Relaxed structures from a DFT study of Pt on Ge's site at the 30° Shockley partial in Ge (Fd-3m)

They can include metastable forms and reference structures, such as a clean host or a free molecule. Learned potentials proposed many of the starting structures, and made any amorphous part.

The defect in the dipole's cell (Ge575Pt, charge +2), relaxed in r2SCAN:
576
Lattice="21.4749 -19.7064 0.976 20.3655 19.7064 -0.8394 0 0 16.0607" pbc="T T T"
Ge 12.51 9.426 -0.329
Ge 28.771 10.25 -0.294
Ge 17.221 6.145 -0.162
Ge 26.499 6.95 -0.203
Ge 19.521 9.416 -0.152
Ge 26.473 9.405 -0.209
Ge 14.85 10.234 -0.212
Ge 21.841 10.23 -0.153
Ge 14.873 12.705 -0.187
Ge 24.164 13.511 -0.154
Ge 21.945 2.858 -0.053
Ge 17.279 3.685 -0.092
Ge 24.251 3.676 -0.085
Ge 24.19 6.133 -0.142
Ge 19.544 6.955 -0.137
Ge 21.849 12.691 -0.121
Ge 17.212 13.515 -0.127
Ge 24.204 15.97 -0.081
Ge 17.275 15.978 -0.046
Ge 19.612 16.806 -0.028
Ge 19.754 -0.417 0.09
Ge 15.199 0.406 0.076
Ge 22.058 0.399 0.067
Ge 19.892 -2.875 0.2
Ge 12.933 -0.427 0.155
Ge 12.969 -2.899 0.286
Ge 26.87 -2.891 0.296
Ge 29.328 -6.955 0.448
Ge 10.746 -6.301 0.454
Ge 10.738 -3.893 0.455
Ge 31.664 -3.616 0.521
Ge 8.408 -7.023 0.575
Ge 31.661 -6.108 0.56
Ge 6.139 -2.892 0.693
Ge 34.031 -2.845 0.895
Ge 6.204 -0.406 0.869
Ge 3.946 0.43 0.971
Ge 41.277 -0.426 1.102
Ge 38.985 0.414 1.159
Ge 4.233 2.888 1.204
Ge 34.242 -0.394 1.336
Ge 6.601 3.689 1.281
Ge 6.648 6.157 1.375
Ge 34.552 3.759 1.481
Ge 34.58 6.199 1.531
Ge 8.997 6.939 1.588
Ge 29.959 6.992 1.646
Ge 32.248 2.977 1.687
Ge 29.942 9.437 1.678
Ge 11.347 10.262 1.656
Ge 9.598 -0.65 1.791
Ge 11.434 2.813 1.756
Ge 27.731 3.643 1.813
Ge 13.754 3.673 1.836
Ge 13.709 6.139 1.752
Ge 27.676 6.115 1.777
Ge 16.039 6.957 1.83
Ge 16.025 9.421 1.809
Ge 25.311 10.222 1.805
Ge 25.311 12.676 1.835
Ge 18.456 2.862 1.94
Ge 25.422 2.851 1.922
Ge 20.771 3.676 1.942
Ge 20.71 6.136 1.881
Ge 23.025 6.95 1.864
Ge 22.999 9.408 1.851
Ge 18.354 10.234 1.852
Ge 18.37 12.698 1.884
Ge 20.696 13.515 1.894
Ge 23.071 16.806 1.948
Ge 30.062 -0.428 2.04
Ge 20.751 15.976 1.975
Ge 16.287 -0.418 2.136
Ge 23.235 -0.427 2.08
Ge 11.748 0.386 2.136
Ge 18.59 0.406 2.095
Ge 25.529 0.396 2.059
Ge 18.757 -16.82 2.188
Ge 21.08 -15.991 2.167
Ge 21.065 -3.694 2.22
Ge 16.422 -2.876 2.23
Ge 23.378 -2.882 2.231
Ge 21.137 -13.53 2.252
Ge 16.521 -12.693 2.303
Ge 23.463 -12.713 2.268
Ge 16.524 -10.241 2.332
Ge 23.481 -10.249 2.305
Ge 18.835 -9.425 2.297
Ge 18.812 -6.967 2.286
Ge 25.798 -6.974 2.338
Ge 14.172 -6.167 2.345
Ge 21.125 -6.154 2.279
Ge 14.127 -3.711 2.292
Ge 28.084 -3.691 2.344
Ge 32.214 0.624 2.348
Ge 11.894 -9.466 2.447
Ge 25.81 -9.438 2.355
Ge 28.126 -6.155 2.426
Ge 9.58 -3.007 2.429
Ge 30.493 -10.282 2.524
Ge 11.879 -7.025 2.473
Ge 30.41 -2.841 2.454
Ge 32.844 -6.961 2.597
Ge 7.252 -6.215 2.599
Ge 7.274 -3.776 2.648
Ge 35.19 -6.169 2.79
Ge 7.575 0.379 2.798
Ge 35.239 -3.702 2.878
Ge 37.604 -2.9 2.947
Ge 2.828 -0.426 2.969
Ge 0.542 0.415 3.029
Ge 37.882 -0.441 3.166
Ge 35.622 0.396 3.257
Ge 7.801 2.826 3.272
Ge 35.694 2.88 3.435
Ge 10.175 6.082 3.632
Ge 33.427 7.009 3.556
Ge 10.172 3.586 3.689
Ge 31.097 3.876 3.66
Ge 31.09 6.284 3.672
Ge 12.51 6.937 3.735
Ge 12.514 9.421 3.693
Ge 28.787 10.236 3.713
Ge 28.867 2.877 3.847
Ge 26.51 6.948 3.795
Ge 26.48 9.407 3.796
Ge 14.85 10.237 3.806
Ge 14.871 12.708 3.836
Ge 14.948 2.858 3.889
Ge 17.273 3.677 3.928
Ge 24.257 3.677 3.926
Ge 17.215 6.139 3.856
Ge 24.199 6.135 3.868
Ge 19.539 6.952 3.88
Ge 19.52 9.415 3.863
Ge 21.841 10.231 3.862
Ge 21.855 12.694 3.893
Ge 17.21 13.514 3.896
Ge 24.173 13.513 3.858
Ge 24.224 15.975 3.93
Ge 28.901 0.408 4.012
Ge 21.951 2.859 3.959
Ge 17.268 15.977 3.983
Ge 19.602 16.805 3.995
Ge 19.785 -0.416 4.099
Ge 26.636 -0.423 4.104
Ge 15.079 0.404 4.128
Ge 22.082 0.402 4.08
Ge 22.218 -16.818 4.171
Ge 17.629 -15.984 4.217
Ge 24.557 -15.989 4.193
Ge 17.593 -3.695 4.239
Ge 19.897 -2.874 4.216
Ge 12.769 -0.453 4.234
Ge 17.67 -13.525 4.293
Ge 24.621 -13.526 4.281
Ge 19.985 -12.705 4.267
Ge 26.96 -12.716 4.347
Ge 19.995 -10.244 4.302
Ge 15.367 -9.424 4.349
Ge 22.314 -9.43 4.308
Ge 15.344 -6.972 4.342
Ge 22.294 -6.969 4.297
Ge 17.651 -6.152 4.294
Ge 24.616 -6.159 4.329
Ge 24.56 -3.699 4.263
Ge 12.971 -2.901 4.309
Ge 26.876 -2.872 4.309
Ge 13.066 -10.266 4.425
Ge 26.987 -10.245 4.377
Ge 29.326 -9.435 4.502
Ge 29.334 -6.953 4.458
Ge 10.699 -6.173 4.476
Ge 10.681 -3.709 4.486
Ge 31.688 -3.615 4.514
Ge 8.405 -7.021 4.587
Ge 31.674 -6.104 4.563
Ge 6.182 -2.923 4.699
Ge 6.397 -0.455 4.818
Ge 34.077 -2.862 4.883
Ge 4.092 0.408 4.938
Ge 32.305 0.634 4.916
Ge 34.445 -0.425 5.24
Ge 41.23 -0.428 5.162
Ge 38.946 0.414 5.232
Ge 4.255 2.878 5.208
Ge 6.615 3.681 5.277
Ge 6.658 6.152 5.38
Ge 34.585 3.777 5.459
Ge 34.592 6.213 5.539
Ge 32.29 2.991 5.57
Ge 9.002 6.94 5.598
Ge 29.95 7.027 5.712
Ge 29.94 9.461 5.72
Ge 11.344 10.271 5.672
Ge 11.402 2.796 5.787
Ge 27.702 3.708 5.844
Ge 13.698 6.13 5.776
Ge 27.659 6.161 5.809
Ge 16.031 6.95 5.848
Ge 16.023 9.416 5.825
Ge 25.312 10.217 5.816
Ge 30.268 -0.373 5.922
Ge 25.413 2.866 5.947
Ge 13.736 3.657 5.859
Ge 20.715 6.136 5.894
Ge 23.03 6.949 5.877
Ge 23 9.406 5.865
Ge 18.354 10.229 5.869
Ge 18.374 12.693 5.9
Ge 25.307 12.671 5.854
Ge 20.7 13.513 5.909
Ge 18.465 2.863 5.955
Ge 20.779 3.677 5.958
Ge 20.759 15.975 5.985
Ge 23.083 16.806 5.956
Ge 16.328 -0.418 6.109
Ge 23.221 -0.42 6.12
Ge 18.622 0.408 6.09
Ge 25.508 0.409 6.099
Ge 18.754 -16.817 6.212
Ge 21.077 -15.986 6.19
Ge 21.068 -3.69 6.238
Ge 16.428 -2.875 6.239
Ge 23.381 -2.876 6.249
Ge 21.137 -13.524 6.27
Ge 16.532 -12.683 6.312
Ge 23.462 -12.703 6.287
Ge 16.528 -10.232 6.347
Ge 23.485 -10.239 6.321
Ge 18.84 -9.419 6.314
Ge 18.814 -6.962 6.306
Ge 21.127 -6.149 6.297
Ge 14.134 -3.71 6.314
Ge 11.577 0.361 6.258
Ge 11.897 -9.46 6.435
Ge 25.815 -9.425 6.372
Ge 11.885 -7.023 6.437
Ge 25.81 -6.958 6.352
Ge 14.18 -6.165 6.354
Ge 28.142 -6.134 6.434
Ge 28.106 -3.662 6.352
Ge 30.439 -2.802 6.429
Ge 30.493 -10.28 6.538
Ge 32.836 -6.951 6.614
Ge 7.245 -6.223 6.62
Ge 9.548 -2.996 6.576
Ge 7.253 -3.785 6.697
Ge 35.182 -6.163 6.812
Ge 35.225 -3.694 6.909
Ge 2.894 -0.424 6.933
Ge 7.391 0.417 6.921
Ge 37.584 -2.89 6.971
Ge 0.604 0.416 7.008
Ge 37.757 -0.42 7.222
Ge 9.53 -0.644 7.251
Ge 35.467 0.45 7.32
Ge 7.765 2.85 7.307
Ge 35.659 2.918 7.455
Ge 31.153 3.731 7.642
Ge 33.435 7.019 7.567
Ge 10.154 3.595 7.712
Ge 10.165 6.089 7.651
Ge 31.135 6.185 7.67
Ge 12.507 9.435 7.711
Ge 28.771 10.257 7.735
Ge 28.872 2.904 7.84
Ge 12.502 6.947 7.754
Ge 26.493 6.969 7.822
Ge 26.471 9.419 7.819
Ge 14.849 10.237 7.821
Ge 14.872 12.707 7.848
Ge 29.066 0.457 7.914
Ge 14.964 2.856 7.901
Ge 17.281 3.686 7.941
Ge 17.223 6.145 7.871
Ge 24.191 6.139 7.891
Ge 19.546 6.955 7.896
Ge 19.523 9.416 7.88
Ge 21.843 10.23 7.878
Ge 21.85 12.692 7.911
Ge 17.212 13.516 7.907
Ge 24.166 13.508 7.877
Ge 21.948 2.86 7.982
Ge 24.252 3.681 7.95
Ge 17.275 15.978 7.989
Ge 24.205 15.969 7.951
Ge 19.614 16.806 8.005
Ge 19.765 -0.414 8.135
Ge 26.769 -0.404 8.07
Ge 15.199 0.408 8.111
Ge 22.074 0.403 8.12
Ge 22.235 -16.817 8.18
Ge 17.615 -15.982 8.236
Ge 24.571 -15.989 8.198
Ge 19.898 -2.871 8.235
Ge 12.933 -0.426 8.187
Ge 17.666 -13.521 8.309
Ge 24.629 -13.525 8.29
Ge 19.983 -12.703 8.284
Ge 20 -10.241 8.318
Ge 22.32 -9.424 8.325
Ge 22.306 -6.961 8.311
Ge 17.645 -6.146 8.311
Ge 24.629 -6.146 8.342
Ge 17.591 -3.688 8.257
Ge 24.578 -3.683 8.275
Ge 12.969 -2.897 8.318
Ge 26.901 -2.858 8.321
Ge 26.968 -12.72 8.357
Ge 13.053 -10.241 8.44
Ge 26.99 -10.246 8.39
Ge 15.365 -9.424 8.365
Ge 15.337 -6.972 8.361
Ge 29.326 -9.428 8.515
Ge 29.331 -6.942 8.474
Ge 10.747 -6.298 8.484
Ge 10.739 -3.892 8.485
Ge 31.666 -3.584 8.527
Ge 8.409 -7.018 8.604
Ge 31.662 -6.08 8.578
Ge 6.14 -2.894 8.724
Ge 34.042 -2.833 8.907
Ge 6.204 -0.408 8.901
Ge 3.945 0.43 9.005
Ge 41.281 -0.426 9.144
Ge 38.992 0.415 9.204
Ge 4.233 2.889 9.236
Ge 34.292 -0.382 9.318
Ge 6.601 3.691 9.312
Ge 6.649 6.16 9.406
Ge 34.57 3.782 9.5
Ge 34.592 6.218 9.557
Ge 8.998 6.946 9.618
Ge 32.258 3.042 9.685
Ge 29.963 7.02 9.684
Ge 29.945 9.457 9.713
Ge 11.337 10.292 9.692
Ge 9.598 -0.65 9.82
Ge 11.434 2.814 9.786
Ge 27.715 3.722 9.849
Ge 13.71 6.141 9.783
Ge 27.67 6.172 9.817
Ge 16.025 9.424 9.841
Ge 25.313 10.222 9.841
Ge 13.754 3.674 9.867
Ge 20.713 6.136 9.913
Ge 16.039 6.959 9.862
Ge 23.027 6.951 9.899
Ge 23.001 9.408 9.884
Ge 18.354 10.235 9.884
Ge 18.37 12.699 9.917
Ge 25.313 12.676 9.868
Ge 20.696 13.515 9.927
Ge 30.112 -0.361 9.982
Ge 18.46 2.863 9.973
Ge 25.434 2.868 9.96
Ge 20.775 3.677 9.977
Ge 20.75 15.976 10.008
Ge 23.072 16.805 9.98
Ge 23.304 -0.41 10.123
Ge 18.592 0.407 10.131
Ge 25.627 0.414 10.097
Ge 18.764 -16.817 10.218
Ge 21.085 -15.988 10.199
Ge 16.29 -0.417 10.17
Ge 11.746 0.387 10.167
Ge 32.27 0.679 10.221
Ge 21.141 -13.526 10.283
Ge 16.533 -12.681 10.331
Ge 23.466 -12.706 10.299
Ge 23.487 -10.241 10.336
Ge 18.843 -9.415 10.327
Ge 18.822 -6.957 10.316
Ge 21.137 -6.142 10.31
Ge 14.128 -3.707 10.323
Ge 21.083 -3.682 10.252
Ge 16.423 -2.874 10.261
Ge 23.401 -2.868 10.265
Ge 16.532 -10.23 10.362
Ge 25.816 -9.426 10.385
Ge 25.809 -6.958 10.368
Ge 14.174 -6.162 10.377
Ge 28.103 -3.662 10.375
Ge 11.899 -9.456 10.479
Ge 11.882 -7.017 10.505
Ge 28.136 -6.132 10.454
Ge 9.58 -3.007 10.46
Ge 30.417 -2.78 10.459
Ge 30.491 -10.272 10.554
Ge 32.825 -6.916 10.636
Ge 7.253 -6.217 10.632
Ge 7.276 -3.777 10.68
Ge 35.182 -6.157 10.82
Ge 7.576 0.379 10.828
Ge 35.224 -3.692 10.909
Ge 37.595 -2.898 10.979
Ge 2.828 -0.427 11.004
Ge 0.54 0.416 11.068
Ge 37.865 -0.44 11.207
Ge 35.598 0.399 11.291
Ge 7.801 2.827 11.303
Ge 35.692 2.881 11.456
Ge 33.44 7.021 11.586
Ge 10.172 3.588 11.719
Ge 31.12 3.905 11.686
Ge 10.175 6.085 11.66
Ge 31.106 6.306 11.702
Ge 12.509 9.431 11.719
Ge 12.508 6.944 11.762
Ge 26.511 6.955 11.846
Ge 26.48 9.411 11.839
Ge 14.847 10.244 11.836
Ge 28.789 10.235 11.753
Ge 14.948 2.856 11.918
Ge 28.883 2.948 11.85
Ge 17.215 6.14 11.886
Ge 24.202 6.136 11.903
Ge 19.539 6.953 11.911
Ge 19.521 9.415 11.894
Ge 21.842 10.231 11.893
Ge 14.864 12.716 11.866
Ge 21.856 12.693 11.923
Ge 17.205 13.517 11.927
Ge 24.175 13.512 11.891
Ge 29.079 0.5 12.025
Ge 21.958 2.861 11.993
Ge 17.272 3.678 11.958
Ge 24.264 3.678 11.965
Ge 17.259 15.98 12.015
Ge 24.226 15.974 11.961
Ge 19.596 16.805 12.026
Ge 19.804 -0.413 12.126
Ge 22.107 0.404 12.108
Ge 22.218 -16.817 12.204
Ge 17.629 -15.983 12.244
Ge 24.557 -15.987 12.225
Ge 19.903 -2.87 12.245
Ge 26.786 -0.391 12.173
Ge 15.075 0.403 12.157
Ge 17.671 -13.524 12.323
Ge 24.622 -13.523 12.312
Ge 19.986 -12.702 12.297
Ge 19.999 -10.239 12.333
Ge 22.32 -9.422 12.339
Ge 22.306 -6.958 12.327
Ge 17.655 -6.147 12.323
Ge 17.598 -3.692 12.268
Ge 24.59 -3.677 12.297
Ge 12.971 -2.901 12.339
Ge 12.766 -0.453 12.264
Ge 26.961 -12.711 12.378
Ge 26.988 -10.239 12.407
Ge 15.372 -9.418 12.379
Ge 15.348 -6.967 12.373
Ge 24.63 -6.142 12.36
Ge 26.916 -2.849 12.357
Ge 13.074 -10.256 12.456
Ge 29.326 -9.426 12.533
Ge 29.333 -6.938 12.491
Ge 10.7 -6.172 12.509
Ge 10.681 -3.709 12.518
Ge 8.406 -7.022 12.623
Ge 31.649 -6.039 12.611
Ge 31.642 -3.503 12.587
Ge 6.184 -2.924 12.73
Ge 32.192 0.589 12.743
Ge 6.4 -0.456 12.848
Ge 34.059 -2.849 12.918
Ge 4.095 0.408 12.968
Ge 41.215 -0.428 13.198
Ge 4.255 2.878 13.239
Ge 34.361 -0.414 13.262
Ge 38.924 0.414 13.272
Ge 6.615 3.681 13.307
Ge 6.657 6.153 13.409
Ge 34.57 3.753 13.48
Ge 32.282 2.923 13.575
Ge 34.584 6.196 13.569
Ge 9.002 6.941 13.627
Ge 11.34 10.278 13.698
Ge 11.402 2.796 13.816
Ge 13.698 6.128 13.801
Ge 29.959 7.008 13.753
Ge 29.944 9.448 13.757
Ge 13.736 3.656 13.886
Ge 27.726 3.675 13.892
Ge 20.715 6.136 13.924
Ge 27.671 6.138 13.851
Ge 23.029 6.949 13.908
Ge 16.031 6.95 13.876
Ge 16.022 9.417 13.853
Ge 23 9.406 13.896
Ge 18.353 10.229 13.897
Ge 25.312 10.218 13.855
Ge 18.373 12.693 13.928
Ge 25.307 12.671 13.888
Ge 20.699 13.513 13.937
Pt 30.299 -0.327 13.956
Ge 18.464 2.863 13.983
Ge 25.426 2.858 13.981
Ge 20.777 3.678 13.986
Ge 20.758 15.975 14.013
Ge 23.082 16.807 13.985
Ge 16.326 -0.419 14.134
Ge 23.25 -0.421 14.143
Ge 18.62 0.407 14.11
Ge 25.551 0.401 14.132
Ge 18.745 -16.819 14.243
Ge 21.071 -15.986 14.221
Ge 21.134 -13.525 14.301
Ge 16.524 -12.693 14.343
Ge 23.46 -12.702 14.317
Ge 18.837 -9.423 14.344
Ge 18.813 -6.965 14.335
Ge 21.127 -6.151 14.327
Ge 14.134 -3.712 14.343
Ge 21.07 -3.691 14.266
Ge 16.427 -2.876 14.266
Ge 23.384 -2.877 14.277
Ge 11.576 0.361 14.287
Ge 16.525 -10.24 14.377
Ge 23.486 -10.238 14.351
Ge 25.817 -9.422 14.402
Ge 25.813 -6.953 14.385
Ge 14.179 -6.168 14.384
Ge 28.133 -3.651 14.401
Ge 11.897 -9.465 14.467
Ge 11.885 -7.027 14.469
Ge 28.147 -6.129 14.473
Ge 30.492 -10.278 14.566
Ge 32.825 -6.937 14.639
Ge 9.548 -2.996 14.607
Ge 30.428 -2.673 14.574
Ge 7.245 -6.223 14.653
Ge 7.253 -3.785 14.729
Ge 35.173 -6.157 14.845
Ge 35.21 -3.687 14.942
Ge 37.57 -2.889 15.004
Ge 2.894 -0.424 14.96
Ge 0.604 0.416 15.035
Ge 7.392 0.418 14.95
Ge 9.53 -0.643 15.282
Ge 37.704 -0.417 15.253
Ge 7.765 2.85 15.337
Ge 35.387 0.449 15.361
Ge 35.64 2.911 15.489
Ge 33.424 6.993 15.599
Ge 10.154 3.594 15.741
Ge 31.153 3.645 15.671
Ge 10.165 6.088 15.68
Ge 31.134 6.123 15.704
Ge 12.503 6.941 15.778
Ge 28.893 2.756 15.855
Ge 14.962 2.856 15.929
Ge 29.06 0.247 15.954
Ge 26.722 -0.443 16.146
Ge 22.232 -16.818 16.209
Ge 24.568 -15.991 16.227
Ge 17.601 -15.99 16.268
Ge 17.658 -13.529 16.34
Ge 24.627 -13.528 16.319
Ge 19.976 -12.71 16.315
Ge 19.993 -10.249 16.348
Ge 22.295 -6.974 16.341
Ge 17.64 -6.153 16.34
Ge 17.586 -3.693 16.285
Ge 24.555 -3.708 16.307
Ge 26.966 -12.723 16.387
Ge 26.988 -10.25 16.42
Ge 15.357 -9.436 16.395
Ge 22.312 -9.434 16.355
Ge 15.332 -6.981 16.39
Ge 24.615 -6.164 16.374
Ge 13.046 -10.26 16.471
Ge 29.324 -9.439 16.548
